Relaxed structures from a DFT study of an NbOI2-type monolayer of NbOF2

They can include metastable forms, forms that only their symmetry keeps from distorting, and reference structures, such as a clean host or a free molecule. Many lattices were held, and may come from another functional.

A free-standing sheet (4 F, 2 Nb and 2 O atoms), relaxed in r2SCAN+rVV10 with the lattice free:
8
Lattice="3.8401 0 0 0 5.9256 0 0 0 18" pbc="T T F"
F 0.028 0 7.424
F 0.012 2.963 7.675
Nb 0.119 1.344 9
O 1.956 1.431 9
O 1.956 4.495 9
Nb 0.119 4.582 9
F 0.012 2.963 10.325
F 0.028 0 10.576

A free-standing sheet (4 F, 2 Nb and 2 O atoms), relaxed in r2SCAN+rVV10:
8
Lattice="3.8401 0 0 0 5.9256 0 0 0 18" pbc="T T F"
F 0.049 0 7.422
F 0.049 2.963 7.673
Nb 0.049 1.344 9
O 1.969 1.429 9
O 1.969 4.497 9
Nb 0.049 4.582 9
F 0.049 2.963 10.327
F 0.049 0 10.578

A free-standing sheet (4 F, 2 Nb and 2 O atoms), relaxed in r2SCAN+rVV10:
8
Lattice="3.8401 0 0 0 5.9256 0 0 0 18" pbc="T T F"
F 0.028 0.003 7.457
F 0.012 2.959 7.708
Nb 0.119 1.344 9.033
O 1.956 1.43 9.044
O 1.957 4.495 9.021
Nb 0.119 4.582 9.032
F 0.012 2.966 10.358
F 0.028 5.922 10.61

A free-standing sheet (4 F, 2 Nb and 2 O atoms), relaxed in r2SCAN+rVV10:
8
Lattice="3.8401 0 0 0 5.9256 0 0 0 18" pbc="T T F"
F 0.049 0 7.421
F 0.049 2.963 7.683
Nb 3.771 1.341 9
O 1.938 1.416 9
O 2 4.51 9
Nb 0.167 4.585 9
F 0.049 2.963 10.317
F 0.049 0 10.579

A free-standing sheet (4 F, 2 Nb and 2 O atoms), relaxed in r2SCAN+rVV10 with the lattice free:
8
Lattice="3.8212 0 0 0 5.931 0 0 0 18" pbc="T T F"
F 0.049 0 7.422
F 0.049 2.965 7.673
Nb 0.049 1.344 9
O 1.959 1.437 9
O 1.959 4.494 9
Nb 0.049 4.587 9
F 0.049 2.965 10.327
F 0.049 0 10.578

A free-standing sheet (4 F, 2 Nb and 2 O atoms), relaxed in r2SCAN+rVV10 with the lattice free:
8
Lattice="3.8666 0.0663 0 0.1017 5.9136 0 0 0 18" pbc="T T F"
F 0.049 0.001 7.42
F 0.1 2.958 7.688
O 1.97 1.433 9
Nb 3.781 1.405 9
O 2.097 4.549 9
Nb 0.286 4.576 9
F 0.1 2.958 10.312
F 0.049 0.001 10.58

A free-standing sheet (4 F, 2 Nb and 2 O atoms), relaxed in r2SCAN+rVV10 while held at one point of the path of reversal:
8
Lattice="3.8401 0 0 0 5.9256 0 0 0 18" pbc="T T F"
F 0.061 5.915 7.454
F 0.038 2.946 7.716
Nb 3.765 1.306 9.034
O 1.936 1.467 9.048
Nb 0.169 4.551 9.032
O 2 4.58 9.015
F 0.037 2.957 10.351
F 0.065 5.906 10.613

A free-standing sheet (4 F, 2 Nb and 2 O atoms), relaxed in r2SCAN+rVV10:
8
Lattice="3.8401 0 0 0 5.9256 0 0 0 18" pbc="T T F"
F 0.069 0 7.424
F 0.086 2.963 7.675
Nb 3.819 1.344 9
O 1.981 1.431 9
O 1.981 4.495 9
Nb 3.819 4.582 9
F 0.086 2.963 10.325
F 0.069 0 10.576

A free-standing sheet (8 F, 4 Nb and 4 O atoms), relaxed in r2SCAN+rVV10:
16
Lattice="3.8401 0 0 0 11.8512 0 0 0 18" pbc="T T F"
F 0.003 0 7.424
F 0.095 5.926 7.424
F 0.049 2.963 7.678
F 0.049 8.888 7.678
Nb 3.739 1.344 9
O 1.913 1.431 9
O 2.025 4.495 9
Nb 0.198 4.581 9
Nb 0.198 7.27 9
O 2.025 7.357 9
O 1.913 10.42 9
Nb 3.739 10.507 9
F 0.049 2.963 10.322
F 0.049 8.888 10.322
F 0.003 0 10.576
F 0.095 5.926 10.576

A free-standing sheet (8 F, 4 Nb and 4 O atoms), relaxed in r2SCAN+rVV10:
16
Lattice="3.8401 0 0 0 11.8512 0 0 0 18" pbc="T T F"
F 0.028 0 7.424
F 0.028 5.926 7.424
F 0.012 2.963 7.675
F 0.012 8.888 7.675
Nb 0.119 1.344 9
O 1.956 1.431 9
O 1.956 4.495 9
Nb 0.119 4.582 9
Nb 0.119 7.27 9
O 1.956 7.356 9
O 1.956 10.421 9
Nb 0.119 10.507 9
F 0.012 2.963 10.325
F 0.012 8.888 10.325
F 0.028 0 10.576
F 0.028 5.926 10.576

A free-standing sheet (4 F, 2 Nb and 2 O atoms), relaxed in r2SCAN with the lattice free:
8
Lattice="3.8503 0 0 0 5.946 0 0 0 18" pbc="T T F"
F 0.027 0 7.424
F 0.007 2.973 7.681
Nb 0.129 1.347 9
O 1.958 1.428 9
O 1.958 4.518 9
Nb 0.129 4.599 9
F 0.007 2.973 10.319
F 0.027 0 10.576

A free-standing sheet (4 F, 2 Nb and 2 O atoms), relaxed in r2SCAN:
8
Lattice="3.8503 0 0 0 5.946 0 0 0 18" pbc="T T F"
F 0.049 0 7.423
F 0.049 2.973 7.679
Nb 0.049 1.347 9
O 1.974 1.426 9
O 1.974 4.52 9
Nb 0.049 4.599 9
F 0.049 2.973 10.321
F 0.049 0 10.577

A free-standing sheet (4 F, 2 Nb and 2 O atoms), relaxed in r2SCAN:
8
Lattice="3.8503 0 0 0 5.946 0 0 0 18" pbc="T T F"
F 0.027 0.002 7.458
F 0.007 2.971 7.714
Nb 0.129 1.347 9.033
O 1.958 1.429 9.038
O 1.958 4.518 9.027
Nb 0.129 4.599 9.033
F 0.007 2.975 10.352
F 0.027 5.944 10.609

A free-standing sheet (4 F, 2 Nb and 2 O atoms), relaxed in r2SCAN:
8
Lattice="3.8503 0 0 0 5.946 0 0 0 18" pbc="T T F"
F 0.049 0 7.422
F 0.049 2.973 7.69
Nb 3.77 1.343 9
O 1.944 1.411 9
O 2.004 4.535 9
Nb 0.179 4.603 9
F 0.049 2.973 10.31
F 0.049 0 10.578

A free-standing sheet (4 F, 2 Nb and 2 O atoms), relaxed in r2SCAN with the lattice free:
8
Lattice="3.8251 0 0 0 5.9525 0 0 0 18" pbc="T T F"
F 0.049 0 7.423
F 0.049 2.976 7.679
Nb 0.049 1.347 9
O 1.961 1.437 9
O 1.961 4.516 9
Nb 0.049 4.605 9
F 0.049 2.976 10.321
F 0.049 0 10.577

A free-standing sheet (4 F, 2 Nb and 2 O atoms), relaxed in r2SCAN with the lattice free:
8
Lattice="3.8757 0.0691 0 0.1064 5.9324 0 0 0 18" pbc="T T F"
F 0.049 0.001 7.42
F 0.103 2.967 7.694
O 1.98 1.433 9
Nb 3.786 1.411 9
Nb 0.294 4.593 9
O 2.101 4.57 9
F 0.103 2.967 10.306
F 0.049 0.001 10.58

A free-standing sheet (4 F, 2 Nb and 2 O atoms), relaxed in r2SCAN while held at one point of the path of reversal:
8
Lattice="3.8503 0 0 0 5.946 0 0 0 18" pbc="T T F"
F 0.052 5.945 7.455
F 0.046 2.966 7.722
Nb 3.769 1.334 9.034
O 1.944 1.427 9.043
Nb 0.178 4.594 9.032
O 2.004 4.552 9.021
F 0.045 2.974 10.343
F 0.054 5.939 10.612

A free-standing sheet (8 F, 4 Nb and 4 O atoms), relaxed in r2SCAN:
16
Lattice="3.8503 0 0 0 11.8921 0 0 0 18" pbc="T T F"
F 3.848 0 7.425
F 0.1 5.946 7.425
F 0.049 2.973 7.684
F 0.049 8.919 7.684
Nb 3.736 1.348 9
O 1.916 1.429 9
O 2.032 4.517 9
Nb 0.212 4.598 9
Nb 0.212 7.294 9
O 2.032 7.375 9
O 1.916 10.463 9
Nb 3.736 10.544 9
F 0.049 2.973 10.316
F 0.049 8.919 10.316
F 3.848 0 10.575
F 0.1 5.946 10.575

A free-standing sheet (8 F, 4 Nb and 4 O atoms), relaxed in r2SCAN:
16
Lattice="3.8503 0 0 0 11.8921 0 0 0 18" pbc="T T F"
F 0.027 0 7.424
F 0.027 5.946 7.424
F 0.007 2.973 7.681
F 0.007 8.919 7.681
Nb 0.129 1.347 9
O 1.958 1.428 9
O 1.958 4.518 9
Nb 0.129 4.599 9
Nb 0.129 7.293 9
O 1.958 7.374 9
Nb 0.129 10.545 9
O 1.958 10.464 9
F 0.007 2.973 10.319
F 0.007 8.919 10.319
F 0.027 0 10.576
F 0.027 5.946 10.576

A free-standing sheet (4 F, 2 Nb and 2 O atoms), relaxed in PBEsol with the lattice free:
8
Lattice="3.8449 0 0 0 5.9112 0 0 0 18" pbc="T T F"
F 0.034 0 7.432
F 0.003 2.956 7.674
Nb 0.122 1.345 9
O 1.959 1.42 9
O 1.959 4.491 9
Nb 0.122 4.566 9
F 0.003 2.956 10.326
F 0.034 0 10.568

A free-standing sheet (4 F, 2 Nb and 2 O atoms), relaxed in PBEsol:
8
Lattice="3.8449 0 0 0 5.9112 0 0 0 18" pbc="T T F"
F 0.049 0 7.431
F 0.049 2.956 7.671
Nb 0.049 1.345 9
O 1.971 1.421 9
O 1.971 4.49 9
Nb 0.049 4.566 9
F 0.049 2.956 10.329
F 0.049 0 10.569

A free-standing sheet (4 F, 2 Nb and 2 O atoms), relaxed in PBEsol:
8
Lattice="3.8449 0 0 0 5.9112 0 0 0 18" pbc="T T F"
F 0.036 0.01 7.465
F 0.002 2.934 7.708
Nb 0.115 1.333 9.036
O 1.964 4.517 8.97
Nb 0.128 4.554 9.031
O 1.954 1.439 9.091
F 0.003 2.97 10.36
F 0.035 5.888 10.601

A free-standing sheet (4 F, 2 Nb and 2 O atoms), relaxed in PBEsol:
8
Lattice="3.8449 0 0 0 5.9112 0 0 0 18" pbc="T T F"
F 0.049 0 7.43
F 0.049 2.956 7.681
Nb 3.777 1.341 9
O 1.943 1.407 9
O 2 4.504 9
Nb 0.166 4.57 9
F 0.049 2.956 10.319
F 0.049 0 10.57

A free-standing sheet (4 F, 2 Nb and 2 O atoms), relaxed in PBEsol with the lattice free:
8
Lattice="3.8241 0 0 0 5.9176 0 0 0 18" pbc="T T F"
F 0.049 0 7.431
F 0.049 2.959 7.671
Nb 0.049 1.345 9
O 1.961 1.432 9
O 1.961 4.486 9
Nb 0.049 4.572 9
F 0.049 2.959 10.329
F 0.049 0 10.569

A free-standing sheet (4 F, 2 Nb and 2 O atoms), relaxed in PBEsol with the lattice free:
8
Lattice="3.8658 0.0619 0 0.0945 5.9044 0 0 0 18" pbc="T T F"
F 0.049 0.001 7.429
F 0.096 2.953 7.686
O 1.973 1.425 9
Nb 3.788 1.402 9
O 2.086 4.542 9
Nb 0.27 4.566 9
F 0.096 2.953 10.314
F 0.049 0.001 10.571

A free-standing sheet (4 F, 2 Nb and 2 O atoms), relaxed in PBEsol while held at one point of the path of reversal:
8
Lattice="3.8449 0 0 0 5.9112 0 0 0 18" pbc="T T F"
F 0.056 0.003 7.463
F 0.041 2.924 7.716
Nb 3.771 1.309 9.038
Nb 0.165 4.538 9.031
O 1.998 4.571 8.964
O 1.941 1.457 9.093
F 0.038 2.963 10.355
F 0.071 5.879 10.604

A free-standing sheet (4 F, 2 Nb and 2 O atoms), relaxed in PBEsol:
8
Lattice="3.8449 0 0 0 5.9112 0 0 0 18" pbc="T T F"
F 0.064 0 7.432
F 0.095 2.956 7.674
Nb 3.821 1.345 9
O 1.983 1.42 9
O 1.983 4.491 9
Nb 3.821 4.566 9
F 0.095 2.956 10.326
F 0.064 0 10.568

A free-standing sheet (8 F, 4 Nb and 4 O atoms), relaxed in PBEsol:
16
Lattice="3.8449 0 0 0 11.8223 0 0 0 18" pbc="T T F"
F 0.001 0 7.433
F 0.097 5.911 7.433
F 0.049 2.956 7.676
F 0.049 8.867 7.676
Nb 3.748 1.345 9
O 1.917 1.424 9
O 2.025 4.488 9
Nb 0.195 4.566 9
Nb 0.195 7.256 9
O 2.025 7.335 9
O 1.917 10.399 9
Nb 3.748 10.477 9
F 0.049 2.956 10.324
F 0.049 8.867 10.324
F 0.001 0 10.567
F 0.097 5.911 10.567

A free-standing sheet (8 F, 4 Nb and 4 O atoms), relaxed in PBEsol:
16
Lattice="3.8449 0 0 0 11.8223 0 0 0 18" pbc="T T F"
F 0.034 0 7.432
F 0.034 5.911 7.432
F 0.003 2.956 7.674
F 0.003 8.867 7.674
Nb 0.122 1.345 9
O 1.959 1.421 9
O 1.959 4.49 9
Nb 0.122 4.566 9
Nb 0.122 7.256 9
O 1.959 7.332 9
O 1.959 10.401 9
Nb 0.122 10.477 9
F 0.003 2.956 10.326
F 0.003 8.867 10.326
F 0.034 0 10.568
F 0.034 5.911 10.568

A free-standing sheet (4 F, 2 Nb and 2 O atoms), relaxed in LDA:
8
Lattice="3.8065 0 0 0 5.869 0 0 0 18" pbc="T T F"
F 0.039 5.866 7.477
F 0.067 2.891 7.725
O 1.926 4.579 8.942
Nb 0.114 1.282 9.04
Nb 3.775 4.48 9.031
O 1.98 1.491 9.105
F 0.069 2.937 10.352
F 0.031 5.819 10.591

A free-standing sheet (4 F, 2 Nb and 2 O atoms), relaxed in LDA:
8
Lattice="3.8065 0 0 0 5.869 0 0 0 18" pbc="T T F"
F 0.048 0 7.446
F 0.048 2.934 7.684
Nb 0.007 1.337 9
O 1.938 1.428 9
O 1.966 4.441 9
Nb 0.089 4.532 9
F 0.048 2.934 10.316
F 0.048 0 10.554

A free-standing sheet (4 F, 2 Nb and 2 O atoms), relaxed in LDA with the lattice free:
8
Lattice="3.8065 0 0 0 5.869 0 0 0 18" pbc="T T F"
F 0.048 0 7.446
F 0.048 2.934 7.683
Nb 0.048 1.337 9
O 1.952 1.431 9
O 1.952 4.438 9
Nb 0.048 4.532 9
F 0.048 2.934 10.317
F 0.048 0 10.554

A free-standing sheet (4 F, 2 Nb and 2 O atoms), relaxed in LDA with the lattice free:
8
Lattice="3.827 0.0417 0 0.0632 5.8643 0 0 0 18" pbc="T T F"
F 0.049 0.001 7.445
F 0.08 2.933 7.693
O 1.942 1.424 9
Nb 3.779 1.376 9
Nb 0.209 4.531 9
O 2.045 4.483 9
F 0.08 2.933 10.307
F 0.049 0.001 10.555

A free-standing sheet (8 F, 4 Nb and 4 O atoms), loosely relaxed in r2SCAN+rVV10:
16
Lattice="7.6802 0 0 0 5.9256 0 0 0 18" pbc="T T F"
F 0.09 0.03 7.424
F 3.931 0.03 7.424
F 0.107 3.008 7.675
F 3.947 3.008 7.675
Nb 0.006 1.379 8.999
Nb 3.846 1.38 8.999
O 2.004 1.472 8.978
O 5.845 1.472 8.978
O 2 4.537 9.024
O 5.84 4.537 9.024
Nb 3.834 4.617 9.002
Nb 7.674 4.617 9.002
F 0.108 2.992 10.326
F 3.946 2.993 10.326
F 0.091 0.042 10.577
F 3.93 0.042 10.577

A free-standing sheet (8 F, 4 Nb and 4 O atoms), loosely relaxed in r2SCAN+rVV10:
16
Lattice="7.6802 0 0 0 5.9256 0 0 0 18" pbc="T T F"
F 7.675 2.959 7.423
F 3.81 5.912 7.423
F 3.815 2.958 7.68
F 7.679 5.912 7.68
Nb 3.95 1.331 8.998
O 5.775 1.428 8.967
O 1.934 1.511 8.999
Nb 0.11 1.616 9.001
Nb 7.542 4.295 9
O 5.717 4.392 9.003
O 1.878 4.473 9.035
Nb 3.702 4.578 9.003
F 3.836 2.949 10.322
F 7.655 5.922 10.321
F 7.656 2.951 10.578
F 3.844 5.921 10.578
